DFT results

- second intermediate in the aqueous cleavage of the Nb-N bond of NbO(OH)2-NHNbO(OH)2 (a cluster model of the oxidised surface of a nitride of Nb) by HF2⁻, 3 further explicit waters, etchant at 1 mol/L, a path on which the metal first binds the new group; at this point: with the bond whole and a new group other than water on the metal: ωB97M-V/SMD//B3LYP-D4 Nb-N Wiberg bond order (bond to the leaving group) 0.44, intrinsic atomic orbital charge on the central Nb 1.85 e, intrinsic atomic orbital charge on the leaving N -0.97 e